Simulation summary

When the reaction [C2H3O2]* + Hf(OiPr)4 → OiPr* + [C2H3O2]Hf(OiPr)3 (Hf(OiPr)4 = tetraisopropoxohafnium) at a full inhibitor layer of acetic acid (bound by AcOH + OH* → C2H3O2* + H2O; 3.4 per nm²) on a-SiO₂ with an OH site density of 4.1 sites/nm² (slab cell with a surface area of 1.45 nm²) is calculated with ωB97M-V//r²SCAN+rVV10 (remark: not checked against measurements; an unconfirmed saddle; one patch of a glass that a learned potential made; the slab has a lower form), the transition-state energy referenced to the reactants at infinite separation is -1.12 eV and the activation energy from the adsorbed state is 0.74 eV.

When the reaction Si-N + HF → Si-F + H-N of one molecule with one Si-N bond in amorphous Si3N4 (at one 1.66 Å bond picked for a low transition state, with the attacked Si bonded to 4 N, and the leaving N to 3 Si at angles of 113° and 121° to the bond) is calculated with r²SCAN+rVV10 (remark: barely checked against measurements; a learned potential made the glass; probably about 0.2 eV too low, to judge by coupled cluster on molecules; the attacked bond doesn't fully break), the ETS (vs. free gas + empty glass) is -0.34 eV and the E_act with respect to the molecule's most favorable state next to the bond is 0.30 eV.

We ran r²SCAN+rVV10 on the reaction O-H* + HfCl4 → O-HfCl3* + HCl at a full inhibitor layer of ethanol (bound by EtOH + OH* → C2H5O* + H2O; 5.9 per nm²), less one molecule per cell, on a-HfO₂ with an OH site density of 6.7 sites/nm² (slab cell with a surface area of 1.19 nm²) (remark: not checked against measurements; one patch of a glass that a learned potential made) and found that its transition-state energy referenced to the reactants at infinite separation is 0.42 eV, its activation energy from the adsorbed state is 1.00 eV, its ΔETS, inhibited minus uninhibited surface, each at its best site is 2.06 eV, its reaction energy from the separated reactants to the adsorbed products is 0.41 eV and its reaction energy including product desorption, relative to the separated reactants is 0.57 eV.

We ran r²SCAN+rVV10 on the reaction MoO2Cl2 → MoO2Cl* + Cl* at a full inhibitor layer of ethanol (bound by EtOH → C2H5O* + ½ H2; 5.9 per nm²) on bare Mo(110) (1.54 nm² cell) (remark: not checked against measurements; the inhibitors move aside, over an unknown barrier; the top may be a constrained point on the way into the layer) and found that its transition-state energy referenced to the reactants at infinite separation is -1.13 eV.

We ran r²SCAN+rVV10 on the reaction [C2H3O2]* + TiCl4 → Cl* + [C2H3O2]TiCl3* at a full inhibitor layer of acetic acid (bound by AcOH → C2H3O2* + ½ H2; 7.6 per nm²), less one molecule per cell, on bare ruthenium(0001) (slab cell with a surface area of 1.57 nm²) (remark: not checked against measurements; from a constrained structure, not a true saddle) and found that its transition-state energy referenced to the reactants at infinite separation is -0.44 eV and its activation energy from the adsorbed state is 0.24 eV.

When the reaction [CH3S]* + MoO2Cl2 → Cl* + [CH3S]MoO2Cl at a full inhibitor layer of methanethiol (bound by MeSH + OH* → CH3S* + H2O; 4.5 per nm²) on a-Al₂O₃ with an OH site density of 7.2 sites/nm² (slab cell with a surface area of 1.11 nm²) is calculated with r²SCAN+rVV10 (remark: not checked against measurements; an unconfirmed saddle; one patch of a glass that a learned potential made; the slab has a lower form), the transition-state energy referenced to the reactants at infinite separation is -0.33 eV and the activation energy from the adsorbed state is 0.81 eV.

When the reaction HfCl4 → HfCl3* + Cl* at a full inhibitor layer of acetylacetone (enol) (bound by Hacac → C5H7O2* + ½ H2; 3.4 per nm²), less one molecule per cell, on bare TiN(100) (1.78 nm² cell) is calculated with rev-vdW-DF2//r²SCAN+rVV10 (remark: not checked against measurements; the top may be a constrained point on the way into the layer), the transition-state energy referenced to the reactants at infinite separation is -0.64 eV and the ΔETS, inhibited minus uninhibited surface, each at its best site is 1.03 eV.

When the reaction Ru(PhEt)(Et-chd) → C16H21Ru* + H* (by C-H scission; Ru(PhEt)(Et-chd) = (1-ethyl-1,4-cyclohexadiene)(ethylbenzene)ruthenium) on bare tungsten(110) (slab cell with a surface area of 1.13 nm²) is calculated with RPBE//r²SCAN+rVV10 (remark: r2SCAN+rVV10 missed its lab check on barriers; crowded by its periodic images), the transition-state energy referenced to the reactants at infinite separation is -0.96 eV.

When the reaction [C2H2O2]H* + RuO4 → [C2H2O2]ORuO2(OH)* at a full inhibitor layer of acetic acid (bound by AcOH → C2H3O2* + ½ H2; 6.7 per nm²) on bare copper(111) (slab cell with a surface area of 1.48 nm²) is calculated with r²SCAN+rVV10 (remark: not checked against measurements; from a constrained structure, not a true saddle), the transition-state energy referenced to the reactants at infinite separation is -0.72 eV.

When the reaction Ru(tmm)(CO)3 → Ru(tmm)(CO)2* + CO (Ru(tmm)(CO)3 = tricarbonyl(trimethylenemethane)ruthenium) at a full inhibitor layer of 3-hexyne (bound by hexyne + H* → C6H11*; 2.7 per nm²), less one molecule per cell, on a-TiO₂ with an OH site density of 4.1 sites/nm² (slab cell with a surface area of 1.46 nm²) is calculated with optB88-vdW//r²SCAN+rVV10 (remark: not checked against measurements; an unconfirmed saddle; one patch of a glass that a learned potential made), the transition-state energy referenced to the reactants at infinite separation is 0.70 eV, the activation energy from the adsorbed state is 1.60 eV and the ΔETS, inhibited minus uninhibited surface, each at its best site is -0.02 eV.

We ran rev-vdW-DF2 on r²SCAN+rVV10 geometries on the reaction Si-O + H2O → Si-OH + H-O of one molecule with one Si-O bond in porous OSG (SiCOH) network of composition Si₂₇C₁₈O₄₅H₅₄ with three Si atoms for every two methyl groups (search over bonds of this kind, lowest result) (remark: barely checked against measurements; the glass is a bond-switching model; probably about 0.2 eV too low, to judge by coupled cluster on molecules) and found that its ETS (vs. free gas + empty glass) is 0.94 eV.

When the reaction N-H* + Mo(NtBu)2(NMe2)2 → N-Mo(NtBu)2(NMe2)* + HNMe2 (Mo(NtBu)2(NMe2)2 = bis(tert-butylimido)bis(dimethylamido)molybdenum) on AlN(0001), with NH2 on three in four of the top Al atoms and NH3 on the rest (1.00 nm² cell) is calculated with optB88-vdW//r²SCAN+rVV10 (remark: r2SCAN+rVV10 missed its lab check on barriers; a lower path may exist; the polar slab has an unscreened field), the transition-state energy referenced to the reactants at infinite separation is 0.06 eV.